Compound; Symmetry; Method; Result
TiRbF5; Pmma, #51; r2SCAN; total magnetic moment per atom 0.0 μB/atom
BaMg2GeSi; I4mm; r2SCAN; "D_calc 3.92 g cm⁻³; energy above the lowest-energy combination of other phases 3 meV/atom; cohesive energy (E_coh) 3.28 eV per atom; Fermi-level density of states 0.16 per eV per atom"